Calculated properties

[RPBE on r2SCAN geometries] Si3N4, Si PKA, β-Si3N4 structure, bonded to 4 N, 182-atom cell at 0 K, kicked along [-0.11 -0.13 0.24 1], 23° from pointing at a bonded neighbour, on a line that passes 0.7 Å from the N atom 1.6 Å ahead, one trajectory after a recoil of 56.3 eV (remark: not checked against measurements): energy stored in the relaxed damage = 9.69 eV
[r2SCAN meta-GGA] ordered Si0.5Ge0.5 (F-43m, no. 216), Ge PKA, bonded to 4 Si, 144-atom cell at 0 K, kicked along [0.32 -0.48 1], 26° from pointing at a bonded neighbour, on a line that passes 1.1 Å from the Si atom 2.2 Å ahead, one trajectory after a recoil of 17.2 eV (remark: not checked against measurements): energy stored in the relaxed damage = 7.02 eV